{"formula": "YInSe3", "sg": "P3m1, #156", "case": "neutral In vacancy, relative to the pure elements, supercell of 35 atoms", "xc": "LDA", "remark": "doubtful: it includes the strain energy of another functional's geometry", "defect formation enthalpy ΔH_f [eV]": 3.73}
{"formula": "Ga5N2As3", "sg": "C2, #5", "case": "neutral Ga vacancy (site 1 of 3), relative to the pure elements, supercell of 30 atoms", "xc": "r2SCAN+D3(BJ)", "remark": "doubtful: it includes the strain energy of another functional's geometry", "defect formation enthalpy ΔH_f [eV]": 3.60}
{"formula": "Y3PtNi8", "sg": "Cm", "case": "neutral Y vacancy (next to 12 Ni, 1 Pt and 3 Y), 36-atom cell, from the pure elements", "xc": "r2SCAN", "defect formation enthalpy ΔH_f [eV]": 2.71}
{"formula": "Fe3CoP4", "sg": "Pm", "case": "neutral Fe-on-P antisite (site 1 of 4), 32-atom cell, from the pure elements", "xc": "PET-OMat-S (machine-learned potential)", "defect formation enthalpy ΔH_f [eV]": 2.33}
{"formula": "LaCu3Ga4", "sg": "P4/mmm, #123", "case": "neutral Cu-on-Ga antisite defect, relative to the pure elements, supercell of 32 atoms", "xc": "r2SCAN+rVV10+SOC", "remark": "doubtful: it includes the strain energy of another functional's geometry", "defect formation enthalpy ΔH_f [eV]": 0.83}
{"formula": "Hf2Zr5C7", "sg": "R-3m, #166", "case": "neutral Zr vacancy (site 3 of 3), relative to the pure elements, supercell of 42 atoms", "xc": "r2SCAN+SOC", "remark": "doubtful: it includes the strain energy of another functional's geometry", "defect formation enthalpy ΔH_f [eV]": 9.79}
{"formula": "YTl2BiS4", "sg": "P2/m, #10", "case": "neutral S-on-Bi antisite defect, relative to the pure elements, supercell of 32 atoms", "xc": "PET-MAD-S 1.6 (machine-learned potential)", "defect formation enthalpy ΔH_f [eV]": 2.71}
{"formula": "IrCoNiAl3", "sg": "Amm2, #38", "case": "neutral Al vacancy (next to 6 Al, 2 Co, 2 Ir and 4 Ni), relative to the pure elements, supercell of 24 atoms", "xc": "r2SCAN+rVV10", "remark": "doubtful: it includes the strain energy of another functional's geometry", "defect formation enthalpy ΔH_f [eV]": 3.14}
{"formula": "Hf2Pt3Se5Te5", "sg": "P1, #1", "case": "neutral Li in an interstitial position, relative to the pure elements, supercell of 30 atoms", "xc": "r2SCAN+rVV10", "defect formation enthalpy ΔH_f [eV]": -1.14}
{"formula": "Ti2NbPd", "sg": "P4/mmm", "case": "neutral Nb-on-Ti antisite, 32-atom cell, from the pure elements", "xc": "r2SCAN+SOC", "remark": "doubtful: it includes the strain energy of another functional's geometry", "defect formation enthalpy ΔH_f [eV]": 0.34}
{"formula": "FrRb3Se2", "sg": "P-4m2, #115", "case": "neutral Rb vacancy (site 1 of 3), relative to the pure elements, supercell of 24 atoms", "xc": "HSE06", "remark": "doubtful: it includes the strain energy of another functional's geometry", "defect formation enthalpy ΔH_f [eV]": 2.66}
{"formula": "ordered Zr0.5Ti1.5C", "sg": "P-3m1, #164", "case": "neutral Zr vacancy, relative to the pure elements, supercell of 36 atoms", "xc": "TM", "remark": "doubtful: it includes the strain energy of another functional's geometry", "defect formation enthalpy ΔH_f [eV]": 5.27}
{"formula": "KNa2SbCl6", "sg": "R3", "case": "neutral Cl vacancy (4-fold site), 30-atom cell, from the pure elements", "xc": "MS0", "remark": "doubtful: it includes the strain energy of another functional's geometry", "defect formation enthalpy ΔH_f [eV]": 2.72}
{"formula": "BaAuZnIn", "sg": "R3m", "case": "neutral N interstitial, 32-atom cell, from the pure elements", "xc": "BEEF-vdW", "remark": "doubtful: it includes the strain energy of another functional's geometry", "defect formation enthalpy ΔH_f [eV]": -0.29}
{"formula": "Nb2CN", "sg": "Cmc21, #36", "case": "neutral Nb vacancy, relative to the pure elements, supercell of 32 atoms", "xc": "LDA", "remark": "doubtful: it includes the strain energy of another functional's geometry", "defect formation enthalpy ΔH_f [eV]": 5.03}
{"formula": "Mg3Ag2Ga4Al2", "sg": "P-3m1, #164", "case": "neutral Ga vacancy (10-fold site), relative to the pure elements, supercell of 44 atoms", "xc": "MACE-MPA-0 (machine-learned potential)", "defect formation enthalpy ΔH_f [eV]": 0.38}
{"formula": "ZrW2MoS8", "sg": "Cm, #8", "case": "neutral S vacancy (site 4 of 4), relative to the pure elements, supercell of 24 atoms", "xc": "PET-OMAD-S (machine-learned potential)", "remark": "doubtful: it includes the strain energy of another functional's geometry", "defect formation enthalpy ΔH_f [eV]": 2.23}
{"formula": "TaSn3S4Se4", "sg": "P2/m, #10", "case": "neutral Se vacancy (next to 3 Sn), relative to the pure elements, supercell of 24 atoms", "xc": "r2SCAN+D3(BJ)", "defect formation enthalpy ΔH_f [eV]": 1.96}
{"formula": "MgY2HfO6", "sg": "R3, #146", "case": "neutral Mg-on-Hf antisite defect, relative to the pure elements, supercell of 40 atoms", "xc": "r2SCAN+D3(BJ)", "defect formation enthalpy ΔH_f [eV]": 8.10}
{"formula": "CaMgLaAg", "sg": "P4mm, #99", "case": "neutral La vacancy, relative to the pure elements, supercell of 32 atoms", "xc": "r2SCAN", "defect formation enthalpy ΔH_f [eV]": 1.39}
{"formula": "Ba2LaZrO6", "sg": "C2/m", "case": "neutral Zr-on-Ba antisite, 30-atom cell, from the pure elements", "xc": "WC", "remark": "doubtful: it includes the strain energy of another functional's geometry", "defect formation enthalpy ΔH_f [eV]": -4.40}
{"formula": "ZrSn3S7Se", "sg": "P3m1, #156", "case": "neutral Li in an interstitial position, relative to the pure elements, supercell of 36 atoms", "xc": "rVV10", "defect formation enthalpy ΔH_f [eV]": -1.66}
{"formula": "HfZr6In", "sg": "P-6m2, #187", "case": "neutral Zr vacancy (site 2 of 2), relative to the pure elements, supercell of 24 atoms", "xc": "r2SCAN", "defect formation enthalpy ΔH_f [eV]": 2.51}
{"formula": "In3NPSb", "sg": "Cm, #8", "case": "neutral In vacancy (site 6 of 6), relative to the pure elements, supercell of 36 atoms", "xc": "PET-OMat-S (machine-learned potential)", "defect formation enthalpy ΔH_f [eV]": 2.77}